We ran LAK on r²SCAN geometries on an O atom (bonded to 1 In, 1 Ga and 2 Zn; 2.83 Å from the defect) at an O vacancy (charge +2; the missing O was bonded to 1 In, 2 Ga and 1 Zn; nearest metals Ga at 1.9 Å, Ga at 2.0 Å, Zn at 2.1 Å, In at 2.5 Å and Zn at 3.7 Å) in low-density amorphous structure of InGaZnO₄ at 5.24 grams per cubic centimetre (remark: such values missed their lab check; a learned potential made the glass; includes a lasting rearrangement of the glass) and found that its C_Q(¹⁷O) is -3.56 MHz.